[HSE06] tetragonal Y₂PN₂ in I4/mmm: V/N = 17 Å³ per atom
[LDA] tetragonal MnFe₂Pt in I-4m2, at the lattice parameters of MoFe₂Pt (remark: doubtful): density of electronic states g(E) within roughly 0.2 eV on either side of the Fermi level = 1.185 states/eV per atom, mean Fermi velocity ⟨v_F⟩ = 2.353 10⁵ m/s, spin polarization near the Fermi level = -46.49 %, maximum local spin moment = 2.624 Bohr magnetons, MCA energy (positive for easy-axis anisotropy) = -0.536 meV atom⁻¹, K_u = -6.889 MJ/m³
[EAM (force field)] monoclinic Fe₂Pt₅Ni₃ in C2/m, uniaxially strained by +1% along [010]: V/N = 13 Å³ per atom
[r2SCAN] D019 Ti3In in P63/mmc, -0.5% biaxial strain in the (0001) plane: strain component in the direction normal to (0001) = 0.287 %
[AM05] monoclinic PdPt₂AsTe in P2₁/m: density of electronic states g(E) within roughly 0.2 eV on either side of the Fermi level = 0.483 states/eV per atom
[HSE06+D3] GeS2 in P21/c (remark: doubtful): hole conductivity effective mass (directional harmonic mean) = 0.826 mₑ
[revTPSS] hexagonal ZrAgGa in P6₃/mmc: density of electronic states g(E) within roughly 0.2 eV on either side of the Fermi level = 0.794 states/eV per atom
[r2SCAN] orthorhombic Mg₂ZnS₂Se in Cmc2₁: ρ_calc = 3.139 g/cm3, mean nearest-neighbour distance = 2.398 Å, a-axis lattice constant = 11.98 Å, b-axis lattice constant = 6.961 Å, lattice parameter c = 6.526 Å, mean distance between the magnesium site and the 4 closest atoms = 2.477 Å
[rev-vdW-DF2] Cu2MoTe4 in I-42m (remark: doubtful: the gap is so narrow that the bands may be inverted): hole conductivity effective mass (directional harmonic mean) = 0.374 mₑ
[r2SCAN] monoclinic calcium pyroniobate: static dielectric constant ε_0 = 36 [lab value: static permittivity 45 (monoclinic, constant strain, 11 component)]
[LDA] tetragonal ordered Zn₀.₅Hg₀.₅S₀.₂₅Se₀.₇₅ in P-42₁m: E_f = -0.4 eV per atom
[SCAN+rVV10] orthorhombic Y₂Ni₂Zn in Immm, [100]–[010] shear strain: +0.75%: density of electronic states g(E) within roughly 0.2 eV on either side of the Fermi level = 0.622 states/eV per atom
[r²SCAN-L] Sc4SnSbTe2 in P2/m, on the lattice of Sc4SnAsTe2: density of electronic states g(E) within roughly 0.2 eV on either side of the Fermi level = 0.329 states/eV per atom
[LDA] tetragonal KFe₂S₂ in I4/mmm (remark: doubtful: it includes the strain energy of another functional's geometry): E_f = -0.9 eV per atom
[LDA] orthorhombic RhIn₃ in Pnma, at 4 GPa: density of electronic states g(E) within roughly 0.4 eV on either side of the Fermi level = 0.407 states/eV per atom
[SevenNet-0 (machine-learned potential)] trigonal PdRuF₆ in P-3: Hill-averaged shear modulus G_H = 15.54 GPa, Hill-averaged Young's modulus = 37.53 GPa, maximum zone-centre phonon frequency ω_max of the modelled cell = 493.4 cm⁻¹, configurational energy (R-3 ordering taken as zero) = 72.86 meV atom⁻¹, Poisson's ratio (Hill) = 0.208, aggregate compressional wave velocity V_P = 2.967 km s⁻¹
[SCAN0] monoclinic ordered Mg₀.₂₅Hg₀.₇₅S in C2/m, at the lattice parameters of MgHg₃Se₄: computed electronic band gap = 2.3 eV
[r²SCAN+D3(BJ)] triclinic C₁₈H₈B₂N₄O₄ in P-1, at 3 GPa: longest H–X distance (X = first-shell neighbor) = 1.080 Å, ΔV/V_0 = -14.08 %
[HSE06] monoclinic ordered Mg₀.₇₅Hg₀.₂₅S₀.₂₅Se₀.₇₅ in Pm: mean distance between the magnesium site and the 4 closest atoms = 2.550 Å
[PBEsol] monoclinic ZnAlGaSe₂Te₂ in C2: mean distance between the aluminum site and the 4 closest atoms = 2.525 Å
[PBEsol] Cu2B2S3Se in Pc: computed electronic band gap = 1.4 eV
[PBEsol] tetragonal Cu₃AsTe₄ in I-42m, [110]–[001] shear strain: +4.5%: density of electronic states g(E) within roughly 0.2 eV on either side of the Fermi level = 0.392 states/eV per atom, strain energy = 4.617 meV atom⁻¹, shear stress σ_s = 1.213 GPa
[r2SCAN] Sc4RhCu2In in R-3m, at 4 GPa: a-axis lattice constant = 4.639 Å, lattice parameter c = 22.75 Å, ρ_calc = 6.164 g/cm3, mean nearest-neighbour distance = 2.742 Å, minimum first-shell coordination distance d_min of Rh = 2.644 Å, longest Rh–X distance (X = first-shell neighbor) = 2.796 Å
[r2SCAN] tetragonal ordered In₀.₆Ga₀.₄P₀.₈As₀.₂ in I-4m2, at 1.5 GPa: hole conductivity effective mass (directional harmonic mean) = 0.180 mₑ